Ba2Sr2Cu13 [R-3m]
functional: PBE
formation energy: -0.02 eV/atom

HgAl2O7B2 [No. 155]
functional: r²SCAN+rVV10
formation energy: -2.50 eV/atom

Al2TeSe2 [No. 9]
functional: HSE06+D3
formation energy: -0.78 eV/atom

La2GeI2 [P-3m1]
functional: r²SCAN+rVV10
formation energy: -1.49 eV/atom

Ir2ReLi [No. 187]
functional: PBE
formation energy: -0.17 eV/atom

ZrMg2 [No. 129]
functional: r2SCAN
formation energy: -0.01 eV/atom

CrB-type VB [Cmcm]
functional: r2SCAN
formation energy: -0.92 eV/atom
experimental value: formation enthalpy = -138.49 kJ/mol, or -0.71768 eV/atom (298 K)

NaAlSe2 [I4/mcm]
functional: r2SCAN
formation energy: -1.21 eV/atom

Zn3Rb2O4 [No. 15]
functional: r²SCAN+rVV10
formation energy: -1.60 eV/atom

Ti3In2N2 [P-3m1]
functional: r2SCAN
formation energy: -1.11 eV/atom

HfMgSc [No. 164]
functional: r2SCAN
formation energy: 0.01 eV/atom

SnPt2Rb2 [No. 71]
functional: PBE
formation energy: -0.24 eV/atom

YFeC2 [Amm2]
functional: r2SCAN
formation energy: -0.28 eV/atom

LiCl [No. 129]
functional: optB86b-vdW
formation energy: -1.96 eV/atom
experimental value: LiCl (Fm-3m): formation enthalpy = -408.6 kJ/mol (298 K)

HfNI [R-3m]
functional: r²SCAN+rVV10
formation energy: -1.64 eV/atom

ZrGe [Pnma]
functional: r2SCAN
formation energy: -0.88 eV/atom

InLiTe2O8 [No. 15]
functional: r2SCAN
formation energy: -1.39 eV/atom

MgRbCl3 [No. 221]
functional: r²SCAN+rVV10
formation energy: -2.31 eV/atom

1T-TiSe2 [P-3m1]
functional: r²SCAN+D4
formation energy: -1.31 eV/atom

GaCsF4 [No. 59]
functional: PBEsol
formation energy: -2.77 eV/atom

WTa4C5 [No. 87]
functional: r2SCAN
formation energy: -0.49 eV/atom

ZrScLiTe4 [No. 156]
functional: r²SCAN+rVV10
formation energy: -1.20 eV/atom

Ra2CaO6 [No. 15]
functional: r²SCAN+rVV10
formation energy: -2.05 eV/atom

LaTeBr [No. 62]
functional: r2SCAN
formation energy: -2.06 eV/atom